1. bare Al(111), ordered monolayer of the thiol C12H23F3S (R-SH → RS* + ½ H2, R = 12,12,12-trifluorododecyl): r2SCAN+rVV10 on rev-vdW-DF2 geometries (remark: this kind of calculation missed its lab check) grafting density σ with minimum energy per molecule (σ = 3.63, 4.15 or 4.84) 3.63 molecules/nm²
2. bare Cu(110), ordered monolayer of the carboxylic acid C9H18O2 (R-COOH → RCOO* + ½ H2, R = octyl): rev-vdW-DF2 (remark: this kind of calculation missed its lab check) grafting density σ with minimum energy per molecule (σ = 3.72, 4.46 or 5.58) 4.46 molecules/nm²
3. unpassivated (10-10) face of wurtzite ZnO, ordered monolayer of the carboxylic acid C12H24O3 (R-COOH → RCOO* + H*, R = 11-hydroxyundecyl, H* on a surface anion): optB88-vdW on rev-vdW-DF2 geometries (remark: this kind of calculation missed its lab check) grafting density σ with minimum energy per molecule (σ = 2.98, 3.98 or 4.47) 2.98 molecules/nm²
4. bare Pt(111), ordered monolayer of the phosphonic acid C12H11O3P (R-PO(OH)2 → RPO3H* + ½ H2, R = biphenyl-4-yl): optB88-vdW on rev-vdW-DF2 geometries (remark: this kind of calculation missed its lab check; at one density or more, includes a rearrangement of the surface) grafting density σ with minimum energy per molecule (σ = 3.75, 4.28 or 5) 3.75 molecules/nm²
5. unfunctionalized GaN(10-10), ordered monolayer of the phosphonic acid C12H27O3P (R-PO(OH)2 → RPO3H* + H*, R = dodecyl, H* on a surface anion): optB88-vdW on rev-vdW-DF2 geometries (remark: this kind of calculation missed its lab check; at one density or more, protons moved, so the layer isn't quite the equation's product) grafting density σ with minimum energy per molecule (σ = 2.43, 3.04 or 4.06) 3.04 molecules/nm²
6. bare TiN(100), ordered monolayer of the thiol C12H23F3S (R-SH → RS* + ½ H2, R = 12,12,12-trifluorododecyl): optB88-vdW on rev-vdW-DF2 geometries (remark: this kind of calculation missed its lab check) grafting density σ with minimum energy per molecule (σ = 3.2, 3.74 or 4.48) 4.48 molecules/nm²
7. bare θ-TaN(0001), ending in Ta, ordered monolayer of the phosphonic acid C4H11O3P (R-PO(OH)2 → RPO3H* + ½ H2, R = butyl): rev-vdW-DF2 (remark: this kind of calculation missed its lab check; at one density or more, a head's P has sunk onto the metal, so it's no plain phosphonate; at one density or more, a proton has passed between the heads, so the equation gives their average form; at one density or more, a packing that reacted further is lower, so the layer may not last) grafting density σ with minimum energy per molecule (σ = 3.36, 3.84 or 4.48) 3.84 molecules/nm²
8. unfunctionalized RuAl(110), ordered monolayer of the amine C12H27N (R-NH2 → RNH2*, R = dodecyl): rev-vdW-DF2 (remark: this kind of calculation missed its lab check; r2SCAN+rVV10's magnetism here may be an artefact) grafting density σ with minimum energy per molecule (σ = 3.19, 3.99 or 5.32) 3.19 molecules/nm²
9. bare Ir(111), ordered monolayer of the thiol C6H5F9S (R-SH → RS* + ½ H2, R = 1H,1H,2H,2H-perfluorohexyl): optB88-vdW on rev-vdW-DF2 geometries (remark: this kind of calculation missed its lab check) grafting density σ with minimum energy per molecule (σ = 2.24, 2.62 or 3.14) 2.62 molecules/nm²
10. clean nickel (111) surface, ordered monolayer of the thiol C12H26S (R-SH → RS* + ½ H2, R = dodecyl): optB88-vdW on rev-vdW-DF2 geometries (remark: this kind of calculation missed its lab check; at one density or more, not fully relaxed) grafting density σ with minimum energy per molecule (σ = 3.85, 4.81 or 5.5) 5.50 molecules/nm²
11. clean gold (111) surface, ordered monolayer of the carboxylic acid C8H8O2 (R-COOH → RCOO* + ½ H2, R = benzyl): BEEF-vdW on rev-vdW-DF2 geometries (remark: this kind of calculation missed its lab check; without the herringbone reconstruction) grafting density σ with minimum energy per molecule (σ = 3.43, 3.92 or 4.58) 3.43 molecules/nm²
12. bare monoclinic WO3(001), ordered monolayer of the thiol C6HF5S (R-SH → RS* + H*, R = pentafluorophenyl, H* on a surface anion): optB88-vdW on rev-vdW-DF2 geometries (remark: this kind of calculation missed its lab check; at one density or more, protons moved, so the layer isn't quite the equation's product) surface coverage giving the lowest energy per molecule, out of 1.84 and 3.69 3.69 molecules/nm²